r²SCAN+rVV10 predicts that Sn$_{2}$AsPS$_{6}$ (space group R3, rhombohedral) (remark: doubtful: the cell and its end members may not have kept one structure) has an enthalpy of mixing ΔH$_{mix}$ from the R$\bar{3}$ end members SnPS$_{3}$ and SnAsS$_{3}$ of 0.676 meV atom⁻¹.